Computed values

Calculations on the reaction AlEt3 → AlEt2* + Et* (AlEt3 = triethylaluminium) at a full inhibitor layer of aniline (bound by aniline → C6H6N* + ½ H2; 2.0 per nm²) on pristine W(110) (1.48 nm² cell) with rev-vdW-DF2//r²SCAN+rVV10 (remark: not checked against measurements) yield a transition-state energy relative to the separated reactants of -1.35 eV, an E$_{TS}$ − E$_{IS}$, with the adsorbed state as initial state (IS) of 0.44 eV, a shift of the transition-state energy by the inhibitor, inhibited less uninhibited surface, each at its best site of 0.91 eV and a reaction energy from the separated reactants to the adsorbed products of -2.29 eV.

With harmonic transition-state theory on r²SCAN+rVV10//rev-vdW-DF2, we obtain for the dissociation of adsorbed SiI$_3$CH$_2$CHCH$_2$ into adsorbed SiI$_2$CH$_2$CHCH$_2$ and I on the Ni/Si-terminated NiSi(111) surface (remark: the same calculation in rev-vdW-DF2 missed its lab check on barriers) a log10 of the forward rate constant in s⁻¹ at 200 °C of 9.0, a log10 of the forward rate constant in s⁻¹ at 300 °C of 9.6, a log10 of the forward rate constant in s⁻¹ at 400 °C of 10.1, a base-10 logarithm of the per-site reverse rate constant in s⁻¹ at 300 °C and unit coverages of -7.9 and a log10 of the reaction probability per gas-surface collision at 300 °C of 0.0.